DFT results

Within r2SCAN, AgZn4 (#71) is found to have a volume-normalized absorption cross section of a small nanosphere in water (400–700 nm) of 8.4 μm²/μm³ and a volume-normalized absorption cross section of a small nanosphere in water (700–1350 nm) of 1.6 μm²/μm³.

Within r²SCAN+U, Ba3FeGe5O14 (#5) is found to have an electron mass 5° off the a-axis of 0.41 mₑ, an electron effective mass along b of 0.42 mₑ and an electron effective mass at 5° from c* of 0.43 mₑ.

Within r²SCAN+U+rVV10, FrTi2Br7 (#11) is found to have a conduction-band density-of-states effective mass of 11 mₑ, a conduction band effective density of states Nc at room temperature of 9.7e+20 cm⁻³, a separation between the lowest conduction band and the next one of the same spin of 0.09 eV, a m*_DOS,h of 19 mₑ, an effective density of states for holes at room temperature of 2.1e+21 cm⁻³ and an energy separation to the next valence band of the same spin of 0.00 eV.

Sr3In(BO3)3 (#148) was studied in r²SCAN shifted to the HSE06 gap, where its photon energy at which the direct absorption coefficient reaches 1 μm⁻¹ equals 6.33 eV, its theoretical absorption onset relative to the band gap equals 0.70 eV, its photon energy at which the direct absorption coefficient reaches 10 μm⁻¹ equals 6.67 eV, its direct optical absorption coefficient α at λ = 589 nm equals 0.00 per μm and its theoretical maximum power conversion efficiency of a 0.5 μm thick solar cell from direct absorption equals 0.0 %.

Cs2SrP4O12 (#82) was studied in r2SCAN, where its Cs 5p orbital occupancy per atom equals 6.0, its band center ε_5p − E_VBM of occupied Cs states equals -5.13 eV, its P 3p orbital occupancy per atom equals 1.2, its band center ε_3p − E_VBM of occupied P states equals -4.97 eV, its O 2p orbital occupancy per atom equals 5.0 and its band center ε_2p − E_VBM of occupied O states equals -2.21 eV.

Au2NbAl (#123) was studied in r2SCAN (remark: metallic, and in good metals electrons carry most of the heat), where its B/G equals 3.09, its longitudinal sound velocity equals 4.36 km s⁻¹, its transverse sound velocity equals 2.07 km s⁻¹, its average elastic wave velocity vm equals 2.33 km s⁻¹, its θD equals 272 K and its minimum lattice thermal conductivity equals 0.73 W/m-K.

Within HSE06, C2H10O3S (#14) is found to have a theoretical smallest direct band-gap energy Eg,dir of 6.54 eV and a theoretical band-gap energy (incl. SOC) of 6.43 eV.

Within r2SCAN, KIrCl2F4 (#132) is found to have an average partial charge on potassium by Bader partitioning of 0.91 e, an average partial charge on iridium by Bader partitioning of 2.17 e, an average partial charge on chlorine by Bader partitioning of -0.38 e and an average partial charge on fluorine by Bader partitioning of -0.58 e.

Ta2W3 (P4/mmm) was studied in r2SCAN, where its ρλ along the worst axis equals 11.3 ×10⁻¹⁶ Ω m².

The 99Ru Mössbauer spectrum of ScTaRuRh (F-43m) was studied in r2SCAN, where its δIS (Ru, rel. to Ru metal) equals 0.02 mm/s and its quadrupole coupling eQV_zz at the Ru site equals 0.00 mm/s.

Within r2SCAN, LaPtO3 (C2/m) is found to have an electron effective mass m* of 1.10 mₑ.

Cs3Mg2SnCl9 (P-3m1) was studied in r²SCAN+rVV10 shifted to the HSE06 gap, where its photon energy at which the direct absorption coefficient reaches 1 μm⁻¹ equals 4.45 eV, its theoretical absorption onset relative to the band gap equals 0.45 eV, its photon energy at which the direct absorption coefficient reaches 10 μm⁻¹ equals 4.46 eV, its direct optical absorption coefficient α at λ = 589 nm equals 0.00 per μm and its theoretical maximum power conversion efficiency of a 0.5 μm thick solar cell from direct absorption equals 0.0 %.

Within r²SCAN shifted to the HSE06 gap, Ba3ZnON2 (#123) is found to have an index of refraction at 589 nm for light polarized perpendicular to the c-axis of 2.29 and a refractive index n in the crystallographic c direction at λ = 589 nm of 2.63.

Within r2SCAN, Sc2MoGa5 (I4mm) is found to have a Sc 3d orbital occupancy per atom of 2.0, a Sc 3d-band center vs. EF (occupied states) of -2.27 eV, a Mo 4d orbital occupancy per atom of 5.5, a Mo 4d-band center vs. EF (occupied states) of -2.01 eV, a Ga 4s orbital occupancy per atom of 1.0 and a Ga 4s-band center vs. EF (occupied states) of -6.93 eV.

Within r²SCAN+rVV10 shifted to the HSE06 gap, Tl3Ce2ScS6 (#12) is found to have a theoretical absorption onset relative to the band gap of 0.41 eV, a photon energy at which the direct absorption coefficient reaches 10 μm⁻¹ of 4.48 eV, a direct optical absorption coefficient α at λ = 589 nm of 0.00 per μm and a theoretical maximum power conversion efficiency of a 0.5 μm thick solar cell from direct absorption of 8.9 %.

Within r²SCAN+rVV10, MnSbS3 (Pnma) is found to have a net magnetic moment μ of 0.00 μB per atom.

Y3Mg3Ni2 (#12) was studied in r2SCAN, where its unscreened Drude plasma frequency ħω_p equals 3.05 eV, its lowest principal unscreened plasma frequency equals 2.66 eV, its ħω of the lowest plasmon equals 11.89 eV, its quasi-static Q_LSPR (−ε1/ε2) at 633 nm equals 0.17, its solar absorptance αs (opaque) equals 40 % and its visible light transmittance of a 10 nm film equals 28 %.

Within r2SCAN, Ac2PtZn3 (#25) is found to have an Im ε_inter at ħω = 3 eV of 6.9 and an Im ε_inter at ħω = 5 eV of 4.5.

Within r2SCAN, InAl2CrS6 (C2/c) is found to have a mh at 17° to [100] of 1.4 mₑ, a hole effective mass along the b axis of 1.7 mₑ and an effective mass of holes at 17° to the ab-plane normal of 4.8 mₑ.

Within r2SCAN, La6InGa2 (#71) is found to have a mean atomic volume of 32.8 Å3/atom.

Ti2TaMn2 (#63) was studied in r2SCAN, where its total spin mag. moment incl. SO coupling equals 0.27 μB per formula unit.

Within r²SCAN+U shifted to the HSE06 gap, In2VF4 (#139) is found to have a long-wavelength index of refraction of 2.05, an ion-clamped dielectric constant of 4.20, a 589 nm refractive index of 2.18, a zero-frequency electronic birefringence Δn(0) of 0.012, a birefringence at a wavelength of 589 nm of 0.017 and a photon energy at which the direct absorption coefficient reaches 1 μm⁻¹ of 1.98 eV.

Within r²SCAN+U, Sr3CoFe2O9 (#12) is found to have a nearest-neighbour Co–O distance of 1.80 Å, a nearest-neighbour Fe–O distance of 1.86 Å and a nearest-neighbour Sr–O distance of 2.67 Å.

Within r2SCAN, ThIrGa (#189) is found to have an absorptive part ε2 of the interband dielectric function averaged from 800 to 2500 nm of 39.

Mn2Pu5S12 (#12) was studied in r2SCAN, where its E_form equals -1.67 eV per atom.

γ-Bi2MoO6 was studied in r2SCAN, where its O 2p orbital occupancy per atom equals 4.9 and its band center ε_2p − E_VBM of occupied O states equals -2.64 eV.

Cs3Sm2BiTe6 (#12) was studied in r²SCAN+rVV10, where its nearest-neighbour Bi–Te distance equals 3.16 Å, its nearest-neighbour Sm–Te distance equals 3.16 Å and its nearest-neighbour Cs–Te distance equals 3.78 Å.

Within r2SCAN, SrIn2 (#74) is found to have a partial DOS of Sr 4d states at EF per eV and Sr atom of 0.26, a partial DOS of In 5s states at EF per eV and In atom of 0.054 and a partial DOS of In 5p states at EF per eV and In atom of 0.21.

Mg3HgPo4 (#215) was studied in r²SCAN+rVV10 shifted to the HSE06 gap, where its direct optical absorption coefficient α at λ = 589 nm equals 14 per μm and its theoretical maximum power conversion efficiency of a 0.5 μm thick solar cell from direct absorption equals 27.5 %.

Within r2SCAN, SrNiSi2 (R-3m) is found to have a volume-normalized absorption cross section of a small nanosphere in water (400–700 nm) of 17 μm²/μm³ and a volume-normalized absorption cross section of a small nanosphere in water (700–1350 nm) of 11 μm²/μm³.

K3YPu2S6 (#12) was studied in HSE06, where its theoretical bandgap energy equals 2.64 eV.

Within r2SCAN, Sr3Au4Sn2 (#12) is found to have a partial DOS of Sr 4d states at EF per eV and Sr atom of 0.46, a partial DOS of Au 5d states at EF per eV and Au atom of 0.085, a partial DOS of Sn 5s states at EF per eV and Sn atom of 0.039 and a partial DOS of Sn 5p states at EF per eV and Sn atom of 0.80.